MgSc2O4 [Fd-3m, no. 227], NSP calculation by DFT (r2SCAN) -> mass density 3.54 g/cc, cohesive energy 6.58 eV/atom